First-principles data

Compound  System  Method  Remark  Result
interstitial H in amorphous In-Ga-Zn-O with an In:Ga:Zn atomic ratio of 1:3:2  mean over sites  HISS  a learned potential made the glass; not checked against measurements; some of its traps are shallow in r2SCAN, and may ionise in a larger cell  charge-state transition level (+1/-1) under the CBM -0.11 eV; (+1/-1) charge transition level below the conduction band minimum, after any downhill hop in each charge state -0.12 eV
one Cl atom replacing one O atom in a-InGaZnO₄ cooled at a rate of 270 K ps⁻¹  at an O site originally bonded to Zn at 1.87 Å, Zn at 1.98 Å, In at 2.08 Å, In at 2.22 Å  DFT (r2SCAN)  a learned potential made the glass; not checked against measurements; one site in one model; includes a lasting rearrangement of the glass  charge-state transition level (+1/-1) under the CBM -0.43 eV